| Formula | Symmetry | Functional | Centroid of the Ba-projected phonon DOS [cm⁻¹] | Centroid of the Hf-projected phonon DOS [cm⁻¹] | Centroid of the S-projected phonon DOS [cm⁻¹] |
|---|---|---|---|---|---|
| BaHfS3 (barium hafnium sulfide) | Pnma | DFT-r2SCAN | 76 | 113 | 218 |